Within AM05, cubic NiW2 intermetallic in Fm-3m (on the lattice of NiCu2) is found to have a near-Fermi-level density of states (DOS, window half-width ≈ 0.2 eV) of 1.027 states/eV per atom, a mean Fermi velocity ⟨vF⟩ of 4.524 10⁵ m/s, an elastic modulus C11 of 614.1 GPa, an elastic modulus C12 of 489.9 GPa, an elastic modulus C44 of -71.70 GPa and a max. atomic spin moment ms of 0.000 μ_B.
Within PBE, rhombohedral TiTaCSi in R3m is found to have a near-Fermi-level density of states (DOS, window half-width ≈ 0.2 eV) of 0.602 states/eV per atom and a mean Fermi velocity ⟨vF⟩ of 4.292 10⁵ m/s.
Within LDA, orthorhombic nickel silicide NiSi in Pmmn (-2.25% uniaxial strain along [100]) is found to have a near-Fermi-level density of states (DOS, window half-width ≈ 0.2 eV) of 0.259 states/eV per atom, a mean Fermi velocity ⟨vF⟩ of 5.929 10⁵ m/s, a strain energy per atom of 1.434 meV atom⁻¹ and a stress along the uniaxial loading direction (positive for tension) of -1.901 GPa.
Within LDA+SOC, B1 ScP is found to have a near-Fermi-level density of states (DOS, window half-width ≈ 0.2 eV) of 0.132 states/eV per atom.
tetragonal CoCu2 intermetallic in I4/mmm (+3.6% shear strain between [001] and [100]) was studied in PBEsol, where its near-Fermi-level density of states (DOS, window half-width ≈ 0.2 eV) equals 0.825 states/eV per atom, its mean Fermi velocity ⟨vF⟩ equals 3.523 10⁵ m/s, its spin polarization P close to the Fermi level equals -61.79 %, its max. atomic spin moment ms equals 1.572 μ_B, its strain energy per atom equals 4.761 meV atom⁻¹ and its shearing stress (τ) equals 3.784 GPa.
Within PBE, tetragonal yttrium platinum lead phosphide YPt2PbP in P4/nmm is found to have a near-Fermi-level density of states (DOS, window half-width ≈ 0.2 eV) of 0.441 states/eV per atom.
Within optB86b-vdW, orthorhombic ordered Zr0.5Ti0.5Si2 in F222 (+1.6% biaxial strain in the (010) plane) is found to have a near-Fermi-level density of states (DOS, window half-width ≈ 0.2 eV) of 0.368 states/eV per atom, a strain energy per atom of 8.973 meV atom⁻¹ and a mean in-plane normal stress in the tension-positive convention of 5.764 GPa.
Within rev-vdW-DF2, 1T-PtSe2 in P-3m1 (-4.5% biaxial strain in the (0001) plane, other dimensions held) is found to have a near-Fermi-level density of states (DOS, window half-width ≈ 0.2 eV) of 0.238 states/eV per atom, a strain energy per atom of 66.63 meV atom⁻¹ and a mean in-plane normal stress in the tension-positive convention of -12.31 GPa.
rhombohedral Hf2Ti2C3N in R-3m was studied in PBEsol, where its near-Fermi-level density of states (DOS, window half-width ≈ 0.2 eV) equals 0.146 states/eV per atom.
AuNiSnBi in P3m1 was studied in PBEsol, where its near-Fermi-level density of states (DOS, window half-width ≈ 0.2 eV) equals 0.468 states/eV per atom, its direction-averaged Drude plasma frequency equals 6.196 eV, its bare in-plane plasma frequency ωp,ab equals 6.680 eV, its intraband plasma frequency ωp (E ∥ c) equals 5.091 eV, its directionally averaged resistivity–mean free path product equals 10.89 10⁻¹⁶ Ω m² and its basal-plane ρλ equals 9.536 10⁻¹⁶ Ω m².
Within r2SCAN, rhombohedral BaAg2Ga intermetallic in R-3m (+1.5% biaxial strain in the (0001) plane) is found to have a near-Fermi-level density of states (DOS, window half-width ≈ 0.2 eV) of 0.543 states/eV per atom.
Within r2SCAN, CoSe in P63/mmc is found to have a near-Fermi-level density of states (DOS, window half-width ≈ 0.2 eV) of 0.799 states/eV per atom and a mean Fermi velocity ⟨vF⟩ of 3.083 10⁵ m/s.
Within LDA, orthorhombic Fe3Ni5 intermetallic in Pmm2 is found to have a near-Fermi-level density of states (DOS, window half-width ≈ 0.2 eV) of 1.035 states/eV per atom, a spin polarization P close to the Fermi level of -63.49 % and a max. atomic spin moment ms of 2.583 μ_B.
Within revPBE, rhombohedral PdAu intermetallic in R-3m (+3.6% biaxial strain in the (10-10) plane, other dimensions held) (remark: doubtful) is found to have a near-Fermi-level density of states (DOS, window half-width ≈ 0.2 eV) of 0.655 states/eV per atom.
cubic FeRhNi2 intermetallic in F-43m (on the lattice of FeCoNi2) was studied in PBEsol, where its near-Fermi-level density of states (DOS, window half-width ≈ 0.2 eV) equals 1.226 states/eV per atom, its mean Fermi velocity ⟨vF⟩ equals 2.195 10⁵ m/s, its spin polarization P close to the Fermi level equals 3.05 % and its max. atomic spin moment ms equals 2.659 μ_B.
TlBiMo2O6 in Pmm2 (-1.5% biaxial strain in the (100) plane) was studied in LDA, where its near-Fermi-level density of states (DOS, window half-width ≈ 0.2 eV) equals 0.306 states/eV per atom.